{"compound": "tetragonal MnCoIn", "space_group": "I4mm, no. 107", "method": "PBEsol", "remark": "without LO-TO splitting", "top zone-centre optical mode [cm⁻¹]": 248}
{"compound": "C24H15F6O8PSe8", "space_group": "P-1", "method": "SevenNet-l3i5+D3(BJ) (machine-learned potential)", "VRH shear modulus G [GPa]": 5.49, "Young's modulus (Voigt–Reuss–Hill average) [GPa]": 14.37, "isotropic Poisson ratio (VRH)": 0.309}
{"compound": "tetragonal CaRhCoP2", "space_group": "I-4m2, no. 119", "system": "biaxially strained by +0.75% in the (100) plane", "method": "BLYP", "N(E) within ~0.2 eV of EF [states/eV per atom]": 0.632, "spin polarisation in the vicinity of the Fermi level [%]": 15.34, "max. atomic spin moment ms [μB]": 0.459}
{"compound": "face-centered tetragonal In", "method": "r²SCAN+rVV10", "N(E) within ~0.2 eV of EF [states/eV per atom]": 0.424, "Fermi velocity averaged over the Fermi surface [10⁵ m/s]": 15.93}
{"compound": "Zr4TiMg5", "space_group": "P4/mmm", "method": "r2SCAN", "a-axis lattice constant [Å]": 3.481, "lattice parameter c [Å]": 17.49, "crystallographic density Dx [g cm⁻³]": 4.185, "mean nearest-neighbour distance [Å]": 3.006, "minimum distance from Ti to its nearest neighbors [Å]": 2.930, "d_max from Ti to its first coordination shell [Å]": 2.930}
{"compound": "tetragonal MgLa2Zn3", "space_group": "P4/mmm, no. 123", "method": "r2SCAN", "volume per atom [Å3/atom]": 23.2}
{"compound": "trigonal HgO", "space_group": "P3221, no. 154", "system": "(10-10)-plane biaxial strain: +1.5%, cell clamped out of plane", "method": "r²SCAN+D3(BJ)", "E_strain [meV/atom]": 1.683, "mean in-plane stress σ∥ (positive = tensile) [GPa]": 1.406}
{"compound": "tetragonal Rb2CrCl2Br2", "space_group": "I4/mmm, no. 139", "system": "lattice parameters set to Rb2MgCl2Br2 values", "method": "r2SCAN", "N(E) within ~0.2 eV of EF [states/eV per atom]": 0.154, "spin polarisation in the vicinity of the Fermi level [%]": 100, "max. atomic spin moment ms [μB]": 3.819}
{"compound": "tetragonal Mn2FePtPd2", "space_group": "P4mm, no. 99", "system": "uniaxial ε_[110] = +3%, ε⊥ = 0", "method": "r2SCAN", "remark": "not the ground state", "mean nearest-neighbour distance [Å]": 2.673, "minimum distance from Fe to its nearest neighbors [Å]": 2.633, "d_max from Fe to its first coordination shell [Å]": 2.911}
{"compound": "hexagonal MnCoGe", "space_group": "P-62m, no. 189", "method": "PET-OMat-S (machine-learned potential)", "compression modulus [GPa]": 144}
{"compound": "monoclinic Ca2RuIrO6", "space_group": "C2/m, no. 12", "method": "r2SCAN", "remark": "doubtful: the run may have ended in a false, metastable or unconverged electronic or spin state", "magnetic moment per atom [μB/atom]": 0.19}
{"compound": "IrB", "space_group": "P-6m2", "method": "r2SCAN", "N(E) within ~0.2 eV of EF [states/eV per atom]": 0.379, "Fermi velocity averaged over the Fermi surface [10⁵ m/s]": 4.595}
{"compound": "cubic VCo", "space_group": "Pm-3m, no. 221", "system": "uniaxial strain ε = -1.5% along [111]", "method": "PBEsol", "magnetic moment per atom [μB/atom]": 0.92}
{"compound": "Ti7Ni6", "space_group": "R-3m", "method": "HSE06", "formation energy per atom [eV atom⁻¹]": -0.27}
{"compound": "orthorhombic LaIn2O4", "space_group": "Cmcm, no. 63", "method": "PBEsol", "N(E) within ~0.4 eV of EF [states/eV per atom]": 0.237, "VRH shear modulus G [GPa]": 43.58, "Young's modulus (Voigt–Reuss–Hill average) [GPa]": 118.1, "isotropic Poisson ratio (VRH)": 0.355, "polycrystalline P-wave velocity [km/s]": 5.183, "polycrystalline shear wave velocity [km/s]": 2.454}
{"compound": "trigonal Pb7SiC4", "space_group": "P3m1, no. 156", "method": "PBEsol", "formation energy per atom [eV atom⁻¹]": 0.86}
{"compound": "monoclinic SnGe5SeTe5", "space_group": "Cm, no. 8", "system": "uniaxial strain ε = -3% along [001]", "method": "r2SCAN", "calculated min. direct gap [eV]": 0.496}
{"compound": "tetragonal Rb3NiO2", "space_group": "P42/mnm, no. 136", "method": "r²SCAN-L", "magnetic moment per atom [μB/atom]": 0.17}
{"compound": "monoclinic C3H5AuIN", "space_group": "P21/m, no. 11", "method": "DD-RSH-CAM", "calculated band gap [eV]": 5.80}
{"compound": "HfTe", "space_group": "P63/mmc", "method": "LDA", "formation energy per atom [eV atom⁻¹]": -0.72}
{"compound": "rock salt ScN", "space_group": "Fm-3m, no. 225", "method": "HSE06", "calculated band gap [eV]": 0.91, "measured": "band gap 0.9 eV"}
{"compound": "tetragonal Nb8Os", "space_group": "I4/mmm, no. 139", "method": "r2SCAN", "crystallographic density Dx [g cm⁻³]": 9.884, "mean nearest-neighbour distance [Å]": 2.798, "a-axis lattice constant [Å]": 9.811, "lattice parameter c [Å]": 3.258, "avg. NN distance at the Os site (8 neighbors) [Å]": 2.784}
{"compound": "Cd3CaO4", "space_group": "Cmmm", "system": "-0.5% biaxial strain in the (001) plane", "method": "r2SCAN", "volume per atom [Å3/atom]": 13.2}
{"compound": "rhombohedral CuSnBi", "space_group": "R-3m, no. 166", "system": "under 1.5 GPa pressure", "method": "r²SCAN+SOC", "remark": "doubtful", "N(E) within ~0.2 eV of EF [states/eV per atom]": 0.422}
{"compound": "rhombohedral SbGaO3", "space_group": "R3m, no. 160", "method": "PBEsol", "volume per atom [Å3/atom]": 12.5}
{"compound": "triclinic C17H13F3O5S", "space_group": "P-1, no. 2", "system": "under 2 GPa pressure", "method": "rVV10", "calculated band gap [eV]": 1.42}
{"compound": "β-SnSe", "system": "biaxially strained by -3% in the (001) plane", "method": "AK13", "electron effective mass m* [m_e]": 0.20}
{"compound": "monoclinic Mg2AgGaSeO3", "space_group": "Cm, no. 8", "method": "SevenNet-0 (machine-learned potential)", "compression modulus [GPa]": 71}
{"compound": "trigonal V2MoS2Se4", "space_group": "P3m1, no. 156", "method": "LDA", "remark": "doubtful", "formation energy per atom [eV atom⁻¹]": -0.84}
{"compound": "monoclinic InGa4P5", "space_group": "Cm, no. 8", "system": "lattice parameters set to InGa4As5 values", "method": "HSE06", "calculated min. direct gap [eV]": 1.454}
{"compound": "tetragonal Zr2CoPtCu2In2", "space_group": "P-4m2, no. 115", "system": "lattice parameters set to Zr2CoPtCu2Al2 values", "method": "r2SCAN", "compression modulus [GPa]": 220}
{"compound": "HfPdSb", "space_group": "P-62m", "system": "+0.5% biaxial strain in the (0001) plane", "method": "LAK", "N(E) within ~0.2 eV of EF [states/eV per atom]": 0.733}